First-principles data

## (100) GaIn2P3 surface (space group I-4m2), 4.0 Å thick
PBE results
remark: doubtful: it includes the strain energy of another functional's geometry
γ_surf: 0.53 J/m2

## (10-10) RuRe surface (space group P-3m1), 9.5 Å thick
PBEsol results
remark: doubtful: it includes the strain energy of another functional's geometry
γ_surf: 3.29 J/m2

## tetragonal ZrOS (space group P4/nmm), (100) surface, 19.9 Å film
r2SCAN+D3(BJ) results
γ_surf: 1.25 J/m2

## Mn2AlB2 MAB phase (space group Cmmm), (100) surface, 10.1 Å film
PET-OMat-S (machine-learned potential) results
γ_surf: 3.01 J/m2

## (001) rock-salt HfN surface, 9.0 Å thick
r2SCAN results
γ_surf: 1.72 J/m2

## (100) AlGaInN3 surface (space group P21), 9.8 Å thick
PET-OMat-S (machine-learned potential) results
γ_surf: 1.77 J/m2

## (100) InSc5N6 surface (space group C2/m), 9.5 Å thick
PET-OMat-S (machine-learned potential) results
γ_surf: 2.49 J/m2

## MgZrO3 (space group R3c), (11-20) surface, 10.7 Å film
PBE results
γ_surf: 1.42 J/m2

## (110) PbGe surface (space group F-43m), 9.1 Å thick
PBEsol results
remark: doubtful: it includes the strain energy of another functional's geometry
γ_surf: 0.62 J/m2

## (11-20) YLaO3 surface (space group P3m1), 5.7 Å thick
SevenNet-0 (machine-learned potential) results
γ_surf: 1.09 J/m2

## (001) ZrHfN2 surface (space group Pmmn), 5.5 Å thick
PET-OMat-S (machine-learned potential) results
γ_surf: 1.41 J/m2

## wurtzite GaAs (space group P63mc), (10-10) surface, 10.4 Å film
PBE+D3(BJ) results
remark: doubtful: it includes the strain energy of another functional's geometry
γ_surf: 0.71 J/m2
measured: GaAs (F-43m): surface energy 0.76 J/m² ((110) face, fracture surface energy)

## In3PAsSb (space group Imm2), (010) surface, 6.5 Å film
PBEsol results
γ_surf: 0.56 J/m2

## (110) AlNi surface (space group P213), 9.8 Å thick
EAM (force field) results
γ_surf: 2.03 J/m2

## (001) CoIrSi2 surface (space group P21), 18.5 Å thick
SevenNet-0 (machine-learned potential) results
γ_surf: 0.65 J/m2

## (100) HgAg2SiTe4 surface (space group I-42m), 6.3 Å thick
r2SCAN results
γ_surf: 0.33 J/m2

## (010) TiHfGe2 surface (space group Amm2), 7.6 Å thick
LDA results
remark: doubtful: it includes the strain energy of another functional's geometry
γ_surf: 1.95 J/m2

## (110) fluorite CdF2 surface (space group Fm-3m), 9.7 Å thick
PBE results
γ_surf: 0.51 J/m2

## (110) MgO surface, 4.5 Å thick
LDA results
γ_surf: 2.85 J/m2
measured: MgO (Fm-3m): mean surface energy 1 J/m² (298 K, in vacuum)

## (100) MoWSi4 surface (space group C2/m), 7.8 Å thick
PBEsol results
γ_surf: 2.66 J/m2

## (10-10) hcp Pd surface, 9.6 Å thick
EAM (force field) results
γ_surf: 1.60 J/m2
measured: Pd (fcc, Fm-3m): mean surface energy 2.1 J/m²

## B19 TiAu (space group Pmma), (110) surface, 4.9 Å film
EAM (force field) results
γ_surf: 1.02 J/m2

## (001) TiO2-II surface, 4.9 Å thick
SCAN results
remark: doubtful: it includes the strain energy of another functional's geometry
γ_surf: 1.19 J/m2
measured: TiO2 (rutile, P42/mnm): mean surface energy 2.2 J/m² (calorimetry)

## LaTiAl4 (space group P6/mmm), (11-20) surface, 4.5 Å film
PBE results
remark: doubtful: it includes the strain energy of another functional's geometry
γ_surf: 1.18 J/m2